DFT results

Task: estimate the B3LYP-D4/C-PCM result for the intermediate in the aqueous cleavage of the B-O bond of [B(OH)3-OSiH3]⁻ (a cluster model of borosilicate glass) by water (3 further explicit waters, in pure water, dissociative path; at this point: with the bond broken and nothing in its place).
Answer: B–O_LG distance (LG: leaving group) 3.498 angstrom

Q: What does B3LYP-D4/C-PCM give for the first transition state in the aqueous cleavage of the B-O bond of B(OH)2-OSi(OH)3 (a cluster model of borosilicate glass) by water (helped by H2SO4) (3 further explicit waters, etchant at 1 mol/L, its parts already together, associative path; at this point: B-O forms)?
A: The B–O_LG distance (LG: leaving group) is 1.422 angstrom, the magnitude of the imaginary wavenumber is 206 cm-1, the r(B–O, forming) is 2.040 angstrom and the attack angle relative to the bond to the leaving group is 99 deg.

Task: estimate the B3LYP-D4/C-PCM result for the second transition state in the aqueous cleavage of the B-O bond of B(OH)2-OSi(OH)3 (a cluster model of borosilicate glass) by HF with H3PO4 (3 further explicit waters, etchant at 1 mol/L, its parts already together, associative path; at this point: H transfer).
Answer: B–O_LG distance (LG: leaving group) 1.557 angstrom and magnitude of the imaginary wavenumber 379 cm-1

Task: estimate the B3LYP-D4/C-PCM result for the first transition state encountered when liquid water cleaves the B-O bond of B(OH)₂-OB(OH)₂ (a cluster representing B₂O₃) (3 further explicit waters, in pure water, associative path; at this point: B-O forms).
Answer: B–O_LG distance (LG: leaving group) 1.411 angstrom, magnitude of the imaginary wavenumber 216 cm-1, r(B–O, forming) 1.918 angstrom and attack angle relative to the bond to the leaving group 101 deg

Task: estimate the B3LYP-D4/C-PCM result for the second intermediate in the aqueous cleavage of the B-O bond of B(OH)2-OSi(OH)3 (a cluster model of borosilicate glass) by water (helped by H2PO4⁻) (3 further explicit waters, etchant at 1 mol/L, associative path; at this point: adduct).
Answer: B–O_LG distance (LG: leaving group) 1.456 angstrom

Task: estimate the ωB97X-D3(BJ) result for gaseous B(OiPr)2⁻ (singlet, anion of: diisopropoxoboron).
Answer: distance between the central B atom and a coordinating O atom 1.416 angstrom and bond angle ∠(O–B–O) 105 deg

Q: What does B3LYP-D4/C-PCM give for the first intermediate in the aqueous cleavage of the B-O bond of B(OH)2-OSi(OH)3 (a cluster model of borosilicate glass) by acid hydrolysis with H3O⁺ (3 further explicit waters, etchant at 1 mol/L, associative path; at this point: adduct)?
A: The B–O_LG distance (LG: leaving group) is 1.428 angstrom.

Q: What does ωB97X-D3(BJ) give for the reactant complex of the gas-phase ligand exchange Ir(acac)(cod) + BH3 → IrH(cod) + BH2OC(CH3)(CHC(CH3)(O)) (singlet; acac: acetylacetonate, cod: 1,5-cyclooctadiene)?
A: The separation of the boron and oxygen atoms between which the reaction forms a bond is 2.98 angstrom and the Mayer bond order (MBO) of the B–O bond created during the reaction is 0.00.

Task: estimate the B3LYP-D4/C-PCM result for the first transition state in the aqueous cleavage of the B-O bond of [B(OH)3-OSiH3]⁻ (a cluster model of borosilicate glass) by H3PO4 (3 further explicit waters, etchant at 1 mol/L, dissociative path; at this point: B-O breaks).
Answer: B–O_LG distance (LG: leaving group) 1.813 angstrom and magnitude of the imaginary wavenumber 150 cm-1

Q: What does B3LYP-D4/C-PCM give for the first intermediate in the aqueous cleavage of the B-O bond of B(OH)2-OSi(OH)3 (a cluster model of borosilicate glass) by water (helped by acetic acid) (3 further explicit waters, etchant at 1 mol/L, associative path; at this point: adduct)?
A: The B–O_LG distance (LG: leaving group) is 1.459 angstrom.

Q: What does B3LYP-D4/C-PCM give for the first transition state in the aqueous cleavage of the B-O bond of B(OH)2-OSi(OH)3 (a cluster model of borosilicate glass) by F⁻ with NH4⁺ (3 further explicit waters, etchant at 1 mol/L, its parts already together, associative path; at this point: B-F forms)?
A: The B–O_LG distance (LG: leaving group) is 1.396 angstrom, the magnitude of the imaginary wavenumber is 209 cm-1, the r(B–F, forming) is 2.065 angstrom and the attack angle relative to the bond to the leaving group is 97 deg.

Task: estimate the B3LYP-D4/C-PCM result for the third transition state in the aqueous cleavage of the B-O bond of B(OH)2-OSi(OH)3 (a cluster model of borosilicate glass) by H2SO4 (3 further explicit waters, etchant at 1 mol/L, its parts already together, associative path; at this point: B-O breaks).
Answer: B–O_LG distance (LG: leaving group) 1.924 angstrom and magnitude of the imaginary wavenumber 195 cm-1

Task: estimate the B3LYP-D4/C-PCM result for the third transition state in the aqueous cleavage of the B-O bond of B(OH)2-OSi(OH)3 (a cluster model of borosilicate glass) by HF2⁻ with NH4⁺ (3 further explicit waters, etchant at 1 mol/L, its parts already together, associative path; at this point: B-O breaks).
Answer: B–O_LG distance (LG: leaving group) 1.972 angstrom and magnitude of the imaginary wavenumber 191 cm-1

Task: estimate the B3LYP-D4/C-PCM result for the second intermediate in the aqueous cleavage of the B-O bond of B(OH)2-OB(OH)2 (a cluster model of B2O3) by HF with H3O⁺ (3 further explicit waters, etchant at 1 mol/L, its parts already together, associative path; at this point: adduct).
Answer: B–O_LG distance (LG: leaving group) 1.556 angstrom, new B–F bond length 1.423 angstrom and angle between the newly bound group and the leaving group at the reaction center 105 deg

Q: What does B3LYP-D4/C-PCM give for the first transition state in the aqueous cleavage of the B-O bond of B(OH)2-OSi(OH)3 (a cluster model of borosilicate glass) by H3PO4 (2 further explicit waters, etchant at 1 mol/L, associative path; at this point: B-O forms)?
A: The B–O_LG distance (LG: leaving group) is 1.409 angstrom, the magnitude of the imaginary wavenumber is 203 cm-1, the r(B–O, forming) is 1.947 angstrom and the attack angle relative to the bond to the leaving group is 98 deg.

Q: What does B3LYP-D4/C-PCM give for the first transition state in the aqueous cleavage of the B-O bond of [B(OH)F2-OSiH3]⁻ (a cluster model of borosilicate glass) by H3PO4 (3 further explicit waters, etchant at 1 mol/L, dissociative path; at this point: B-O breaks and H transfer)?
A: The B–O_LG distance (LG: leaving group) is 2.141 angstrom and the magnitude of the imaginary wavenumber is 102 cm-1.